First-principles data

With r2SCAN, we obtain for La3Cu2In (space group P4/mmm) a ρλ along the worst axis of 17.1 ×10⁻¹⁶ Ω m² and a degree of transport spin polarisation of -12 %.